DFT (r2SCAN) predicts that In$_{4}$NSb$_{2}$As (Pm) has a mean distance from Sb to its 4 nearest neighbours of 2.815 Å and a mean distance from As to its 4 nearest neighbours of 2.639 Å.